{"formula": "A-type lanthana", "case": "Hf-H pair (Hf_{La}–H_{i}), charge -1, spin 1/2, about Cs symmetry, nucleus: La with 7 O at 2.33 to 2.76 Å, 4.07 Å from the atom with the most spin, mean of 2 alike", "xc": "PBEsol on HSE06 geometries", "remark": "hardly checked against measurements for such a metal; a lower, rearranged state exists; the cell is far too small for this state; the orbital term is left out, and may be large; the isotropic part lacks core polarization", "isotropic part of the ¹³⁹La hyperfine tensor [MHz]": 12.1, "¹³⁹La dipolar hyperfine term A_dip (A∥ = A_iso + 2A_dip) [MHz]": 0.26}